Compound; Symmetry; System; Theory; Result
MoP; P-6m2; (11-20) surface, 6.4 Å film; PBEsol; "mean nearest-neighbor separation 2.394 angstrom; slab thickness between the outermost nuclei 5.067 angstrom; minimum interatomic distance 2.361 angstrom"
Mo3Re; #123; neutral vacant molybdenum site (Va_Mo) (next to 4 Mo and 4 Re), 32-atom supercell; r2SCAN; "average outward relaxation of the first-neighbor shell around the defect -0.002 angstrom; displacement d_max of the most displaced host atom 0.046 angstrom"